Within r2SCAN, a (100) slab of zirconium niobium telluride (Zr$_{4}$NbTe$_{4}$) [No. 87] (terminated by Te over Zr) is found to have an out-of-plane displacement of outer tellurium atoms (positive away from the slab centre) of 0.04 Å.